DFT results

LAK on r2SCAN geometries run on low-density non-crystalline InGaZnO4 (mass density 5.24 g/cm³), Zn atom (bonded to 4 O; 2.78 Å from the defect) at an O vacancy (charge +2; the missing O was bonded to 1 Ga and 3 Zn; nearest metals Zn at 1.8 Å, Ga at 2.0 Å, Zn at 2.8 Å, Zn at 2.8 Å and In at 3.5 Å) (remark: such values missed their lab check; a learned potential made the glass; includes a lasting rearrangement of the glass) finished: quadrupole coupling C_Q of ⁶⁷Zn = -45.3 MHz
HSE06 on r2SCAN geometries run on amorphous InZnO_x (In/Zn = 2/1), Zn atom (bonded to 4 O; 3.04 Å from the defect) at an O vacancy holding one H (charge +1; as H on metal; the missing O was bonded to 2 In and 2 Zn; nearest metals In at 2.1 Å, Zn at 2.2 Å, Zn at 2.6 Å, In at 2.6 Å and Zn at 3.3 Å) (remark: such values missed their lab check; a learned potential made the glass; the sign means little, as η is near 1) finished: quadrupole coupling C_Q of ⁶⁷Zn = 23.3 MHz
LAK on r2SCAN geometries run on amorphous In-Ga-Zn oxide (In:Ga:Zn = 3:1:2), Zn atom (bonded to 4 O; 2.90 Å from the defect) at interstitial H (charge -1; as H on metal; nearest metals In at 1.7 Å, Ga at 1.9 Å, Zn at 2.9 Å, Ga at 3.0 Å and Ga at 3.2 Å) (remark: such values missed their lab check; a learned potential made the glass; usually not the lowest form at this charge) finished: quadrupole coupling C_Q of ⁶⁷Zn = 22.0 MHz
HSE06 on r2SCAN geometries run on amorphous InZnO_x (In/Zn = 1/1), Zn atom (bonded to 4 O; 3.40 Å from the defect) at interstitial H (charge -1; as H on metal; nearest metals Zn at 1.7 Å, In at 1.8 Å, Zn at 2.7 Å, Zn at 2.8 Å and Zn at 2.8 Å) (remark: such values missed their lab check; a learned potential made the glass; usually not the lowest form at this charge) finished: quadrupole coupling C_Q of ⁶⁷Zn = 20.1 MHz
r2SCAN run on amorphous phase of In-Ga-Zn-O with 3:1:1 cation stoichiometry, Zn atom (bonded to 4 O; 3.24 Å from the defect) at an O vacancy holding one H (charge +1; as H on metal; the missing O was bonded to 1 In and 3 Zn; nearest metals In at 2.0 Å, Zn at 2.1 Å, Zn at 2.2 Å, Zn at 2.7 Å and Zn at 3.2 Å) (remark: such values missed their lab check; a learned potential made the glass) finished: quadrupole coupling C_Q of ⁶⁷Zn = -17.3 MHz, field-gradient asymmetry η = 0.05
HSE06 on r2SCAN geometries run on amorphous GaZnO_x (Ga/Zn = 1/5), Zn atom (with a share of the trapped electrons; neighbours O at 1.99, 1.99 and 2.04 Å; nearest metal Ga at 2.41 Å; 4.89 Å from the defect) at an O vacancy holding one H (charge -1; as H on metal; the missing O was bonded to 1 Ga and 2 Zn; nearest metals Zn at 1.8 Å, Zn at 2.1 Å, Zn at 2.7 Å, Zn at 2.7 Å and Ga at 2.9 Å) (remark: such values missed their lab check; a learned potential made the glass; metals trap two of the electrons, and in HSE06 such forms are almost never as stable as charge +1) finished: quadrupole coupling C_Q of ⁶⁷Zn = -14.3 MHz, field-gradient asymmetry η = 0.56
r2SCAN with semicore states run on amorphous phase of In-Ga-Zn-O with 5:1:3 cation stoichiometry, Zn atom (bonded to 4 O at 1.92 to 2.11 Å), quenched sample no. 4, free of defects (remark: such values missed their lab check; a learned potential made the glass) finished: quadrupole coupling C_Q of ⁶⁷Zn = 25.6 MHz
LAK on r2SCAN geometries run on amorphous GaZnO_x (Ga/Zn = 1/2), Zn atom (with a share of the trapped electrons; neighbours O at 1.95 and 2.09 Å; nearest metal Ga at 2.49 Å; 1.45 Å from the defect) at an O vacancy (charge 0; the missing O was bonded to 1 Ga and 2 Zn; nearest metals Zn at 1.4 Å, Ga at 1.5 Å, Zn at 2.2 Å, Ga at 3.2 Å and Ga at 3.5 Å) (remark: such values missed their lab check; a learned potential made the glass) finished: quadrupole coupling C_Q of ⁶⁷Zn = 38.6 MHz, field-gradient asymmetry η = 0.63
HSE06 on r2SCAN geometries run on amorphous In-Ga-Zn oxide (In:Ga:Zn = 2:2:1), Zn atom (bonded to 4 O at 1.85 to 2.13 Å), defect-free, quenched sample 1 (remark: such values missed their lab check; a learned potential made the glass) finished: quadrupole coupling C_Q of ⁶⁷Zn = 34.8 MHz
HSE06 on r2SCAN geometries run on amorphous In-Zn oxide (In:Zn = 1:2), Zn atom (bonded to 4 O; 2.52 Å from the defect) at interstitial H (charge -1; as a hydroxyl; nearest metals Zn at 2.5 Å, Zn at 2.5 Å, Zn at 2.7 Å, In at 2.9 Å and Zn at 3.1 Å) (remark: such values missed their lab check; a learned potential made the glass; it may ionize in a larger cell; metals trap two of the electrons, and in HSE06 such forms are almost never as stable as charge +1; includes a lasting rearrangement of the glass) finished: quadrupole coupling C_Q of ⁶⁷Zn = 13.3 MHz
LAK on r2SCAN geometries run on amorphous GaZnO_x (Ga/Zn = 1/1), Zn atom (bonded to 4 O at 1.89 to 2.46 Å), quenched sample no. 1, free of defects (remark: such values missed their lab check; a learned potential made the glass) finished: quadrupole coupling C_Q of ⁶⁷Zn = 44.2 MHz
HSE06 on r2SCAN geometries run on amorphous In-Ga-Zn oxide (In:Ga:Zn = 1:3:6), Zn atom (bonded to 4 O; 3.69 Å from the defect) at an O vacancy (charge 0; the missing O was bonded to 1 Ga and 2 Zn; nearest metals Ga at 1.5 Å, Zn at 1.6 Å, Zn at 2.6 Å, Ga at 2.9 Å and Zn at 3.7 Å) (remark: such values missed their lab check; a learned potential made the glass; includes a lasting rearrangement of the glass) finished: quadrupole coupling C_Q of ⁶⁷Zn = 27.8 MHz
r2SCAN with semicore states run on amorphous phase of In-Ga-Zn-O with 2:1:3 cation stoichiometry, Zn atom (bonded to 4 O at 1.93 to 2.00 Å), quenched sample no. 2, free of defects (remark: such values missed their lab check; a learned potential made the glass) finished: quadrupole coupling C_Q of ⁶⁷Zn = 25.4 MHz
HSE06 on r2SCAN geometries run on amorphous phase of In-Ga-Zn-O with 4:2:3 cation stoichiometry, Zn atom (bonded to 5 O; 2.72 Å from the defect) at interstitial H (charge +1; as a hydroxyl; nearest metals Zn at 2.3 Å, Zn at 2.6 Å, Zn at 2.7 Å, In at 2.8 Å and In at 2.8 Å) (remark: such values missed their lab check; a learned potential made the glass) finished: quadrupole coupling C_Q of ⁶⁷Zn = 7.0 MHz
HSE06 on r2SCAN geometries run on amorphous phase of In-Ga-Zn-O with 5:1:6 cation stoichiometry, Zn atom (bonded to 5 O; 2.79 Å from the defect) at interstitial H (charge +1; as a hydroxyl; nearest metals Zn at 2.6 Å, Zn at 2.6 Å, In at 2.6 Å, Zn at 2.8 Å and Zn at 2.8 Å) (remark: such values missed their lab check; a learned potential made the glass; includes a lasting rearrangement of the glass) finished: quadrupole coupling C_Q of ⁶⁷Zn = -17.9 MHz
HSE06 on r2SCAN geometries run on amorphous phase of In-Ga-Zn-O with 2:1:2 cation stoichiometry, Zn atom (bonded to 4 O; 3.79 Å from the defect) at an O vacancy holding one H (charge -1; as H on metal; the missing O was bonded to 1 In, 1 Ga and 1 Zn; nearest metals Ga at 1.9 Å, Zn at 1.9 Å, In at 2.2 Å, In at 3.5 Å and Ga at 3.5 Å) (remark: such values missed their lab check; a learned potential made the glass; it may ionize in a larger cell; metals trap two of the electrons, and in HSE06 such forms are almost never as stable as charge +1; the sign means little, as η is near 1) finished: quadrupole coupling C_Q of ⁶⁷Zn = 14.4 MHz
HSE06 on r2SCAN geometries run on amorphous In-Ga-Zn oxide (In:Ga:Zn = 1:1:4), Zn atom (bonded to 5 O; to 4 O without the defect; 2.05 Å from the defect) at an O vacancy holding one H (charge -1; as H on metal; the missing O was bonded to 1 Ga and 3 Zn; nearest metals Ga at 1.7 Å, Zn at 2.0 Å, Zn at 2.5 Å, Zn at 2.6 Å and Zn at 3.3 Å) (remark: such values missed their lab check; a learned potential made the glass; it may ionize in a larger cell; metals trap two of the electrons, and in HSE06 such forms are almost never as stable as charge +1; includes a lasting rearrangement of the glass) finished: quadrupole coupling C_Q of ⁶⁷Zn = 16.7 MHz
HSE06 on r2SCAN geometries run on amorphous phase of In-Ga-Zn-O with 1:1:2 cation stoichiometry, Zn atom (bonded to 4 O at 1.90 to 2.03 Å) (the higher in coupling of 2 such), quenched sample no. 1, free of defects (remark: such values missed their lab check; a learned potential made the glass) finished: quadrupole coupling C_Q of ⁶⁷Zn = 20.1 MHz
r2SCAN with semicore states run on amorphous phase of In-Ga-Zn-O with 10:1:1 cation stoichiometry, Zn atom (bonded to 4 O at 1.97 to 2.06 Å), quenched sample no. 2, free of defects (remark: such values missed their lab check; a learned potential made the glass) finished: quadrupole coupling C_Q of ⁶⁷Zn = -5.7 MHz
HSE06 on r2SCAN geometries run on amorphous InZnO_x (In/Zn = 1/3), Zn atom (bonded to 5 O at 2.08 to 2.17 Å), quenched sample no. 3, free of defects (remark: such values missed their lab check; a learned potential made the glass) finished: quadrupole coupling C_Q of ⁶⁷Zn = 20.4 MHz
r2SCAN run on amorphous phase of In-Ga-Zn-O with 1:3:2 cation stoichiometry, Zn atom (bonded to 4 O; 3.55 Å from the defect) at an O vacancy holding two H (charge +2; as one H on metal and a hydroxyl; the missing O was bonded to 2 Ga and 1 Zn; nearest metals Ga at 1.9 Å, Ga at 2.0 Å, Zn at 2.9 Å, Ga at 3.3 Å and Ga at 3.3 Å) (remark: such values missed their lab check; a learned potential made the glass) finished: quadrupole coupling C_Q of ⁶⁷Zn = -34.0 MHz, field-gradient asymmetry η = 0.34
LAK on r2SCAN geometries run on amorphous phase of In-Ga-Zn-O with 1:2:1 cation stoichiometry, Zn atom (bonded to 4 O; to 5 O without the defect; 2.42 Å from the defect) at an O vacancy holding two H (charge 0; as two H on metals; the missing O was bonded to 1 In, 2 Ga and 1 Zn; nearest metals Ga at 1.8 Å, Ga at 2.1 Å, In at 2.1 Å, Zn at 2.6 Å and Zn at 3.6 Å) (remark: such values missed their lab check; a learned potential made the glass) finished: quadrupole coupling C_Q of ⁶⁷Zn = 25.8 MHz
LAK on r2SCAN geometries run on amorphous InZnO_x (In/Zn = 1/5), Zn atom (bonded to 4 O; 3.88 Å from the defect) at an O vacancy (charge 0; the missing O was bonded to 4 Zn; nearest metals Zn at 1.4 Å, Zn at 1.7 Å, Zn at 2.1 Å, Zn at 2.5 Å and Zn at 3.6 Å) (remark: such values missed their lab check; a learned potential made the glass; the sign means little, as η is near 1) finished: quadrupole coupling C_Q of ⁶⁷Zn = -8.6 MHz